Calculations on Sr2SiS4 (#11) with DFT (PBEsol) (remark: without LO-TO splitting) yield a top zone-centre optical mode of 538 cm-1.
With DFT (PBEsol), we obtain for Ga6BAs7 (#160) (on the lattice of Al6BAs7) (remark: without LO-TO splitting) a top zone-centre optical mode of 606 cm-1.
Calculations on CaHe2TiF6 (#225) (on the lattice of CaHe2ZrF6) with DFT (PBEsol) (remark: without LO-TO splitting) yield a top zone-centre optical mode of 577 cm-1.
With DFT-LDA, we obtain for Ti2W3 (R-3m) (+3% biaxial strain in the (0001) plane) (remark: without LO-TO splitting) a top zone-centre optical mode of 272 cm-1.